DFT results

Zn4SeTe2S in Cm by DFT-LDA (remark: doubtful: it includes the strain energy of another functional's geometry) => enthalpy of mixing ΔH_mix from the Cm end members Zn4SeTe3 and Zn4SeS3 32.52 meV per atom